{"formula": "ordered Sn0.5Si2Ge1.5C", "sg": "Imm2, #44", "xc": "DFT (LDA)", "remark": "doubtful: it includes the strain energy of another functional's geometry", "energy of mixing from SnSi4Ge5 and SnSi4C5 in the Imm2 structure [meV/atom]": 258.1}